zinc oxide, Pt_Zn, charge -1, spin 1/2, about Cs symmetry, nucleus: Zn with 4 O at 1.95 to 2.02 Å, 3.73 Å from the atom with the most spin by HSE06 hybrid DFT (remark: the isotropic part lacks core polarization) => ⁶⁷Zn Fermi contact parameter a 7.69 MHz, ⁶⁷Zn dipolar hyperfine coupling T (A∥ = a_iso + 2T) 0.69 MHz